Computed values

r²SCAN predicts that MgBe3Se4 (magnesium beryllium selenide) (space group No. 215) has an average volume per atom of 19.4 Å³ per atom. HSE06 gives Zr3NbGa2N2 (zirconium niobium gallium nitride) (space group No. 156) an average volume per atom of 15.4 Å³ per atom. rVV10 predicts that Cd4 Se4 Sn1 Te1 (space group No. 160) (remark: doubtful: two programs disagree under rVV10) has an average volume per atom of 25.8 Å³ per atom. MACE-MPA-0+D3(BJ) (machine-learned potential) gives Al2S3 (aluminum sulfide) (space group No. 12) (-2% (001) biaxial strain) an average volume per atom of 21.3 Å³ per atom. rigid-ion Morse (force field) gives MgZnO2 (magnesium zinc oxide) (space group No. 31) (+1.6% (001) biaxial strain) an average volume per atom of 12.3 Å³ per atom. r2SCAN+rVV10 gives Cu1 O2 P2 Y2 Zn1 (space group No. 115) an average volume per atom of 15.7 Å³ per atom. r2SCAN+rVV10 predicts that the Ta-Ni compound TaNi5 (space group No. 65) (-1.5% (001) biaxial strain) has an average volume per atom of 11.2 Å³ per atom. CHGNet 0.3.0 (machine-learned potential) predicts that SrZnCdF6 (strontium zinc cadmium fluoride) (space group No. 149) has an average volume per atom of 16.1 Å³ per atom.